Computed values

tetragonal P42/nmc HfO2 with Ba and Mo substituting 6.25% and 6.25% of the cations, respectively, zero external stress, random alloy modelled by one Hf28Ba2Mo2O64 SQS / DFT-LDA (remark: the same calculation in r2SCAN+rVV10 missed its lab check; the tetragonal cell is distorted, and is tetragonal only on average) / direction-averaged clamped-strain static permittivity 37.0 / lowest principal low-frequency permittivity at constant strain, electronic plus ionic 24.2 / middle eigenvalue of the static dielectric tensor at fixed strain 38.5 / largest principal static relative permittivity ε^S 48.2
gas-phase ion-pair formation e⁻ + EtOH → CH2OH⁺ + CH3⁻ + e⁻, parent molecule: ethanol / CCSD(T)//ωB97X-D3(BJ) (remark: not checked against measurements) / 0 K thermochemical threshold energy 11.12 eV
amorphous InGaZnO4 of low density (5.53 g/cm³), Zn atom (bonded to 4 O; 3.58 Å from the defect) at interstitial H (charge -1; as a hydroxyl; nearest metals Zn at 2.5 Å, Zn at 2.5 Å, In at 2.6 Å, Ga at 2.7 Å and Ga at 2.9 Å) / LAK on r2SCAN geometries (remark: such values missed their lab check; a learned potential made the glass; metals trap two of the electrons, and in HSE06 such forms are almost never as stable as charge +1; the sign means little, as η is near 1) / C_Q(⁶⁷Zn) 18.3 MHz
dissociation of adsorbed B2 into 2 B adatoms on the Si-terminated CoSi2(111) surface / rev-vdW-DF2 (remark: not checked against measurements) / reaction energy E_rxn, non-interacting separate adsorbates 0.85 eV